formula	symmetry	system	experiment	functional	remark	result
ordered TlBr0.75Cl0.25	Pm-3m	-	-	DFT (PBEsol)	-	V/N 34.4 Å3/atom
(010) GeSi5W3 surface	Fmm2	6.9 Å film	-	DFT (PBE)	-	mean nearest-neighbour distance 2.533 angstrom; distance between the top and bottom atomic planes of the slab 4.821 angstrom; minimum nearest-neighbour distance 2.512 angstrom
(10-10) AlAs3GaIn surface	P63mc	3.5 Å film	-	DFT-LDA	-	ionisation energy 5.25 eV
C2GaPbY6	P4/mmm	-	-	TPSS	-	DOS within ~0.4 eV of E_F 0.289 states/eV per atom
TiSi (titanium monosilicide)	-	(010) thin film, about 7 Å thick, with Al for the outermost Si	-	DFT (PBE)	-	work function 4.25 eV
CeS	Fm-3m	(110) surface, 4.0 Å film	-	DFT (PBE)	doubtful	DOS within ~0.2 eV of E_F 5.106 states/eV per atom
ferroelectric lithium tantalate	-	-	band gap 4.7 eV	HSE06@PBE	-	calculated largest spacing between adjacent energy levels near the Fermi level 5.602 eV; calculated occupied-unoccupied gap 5.602 eV
BiI6Sb	-	freestanding sheet	-	SCAN	doubtful: it includes the strain energy of another functional's geometry	alloy formation energy referenced to the corresponding BiI3 and SbI3 sheets 0.292 meV atom⁻¹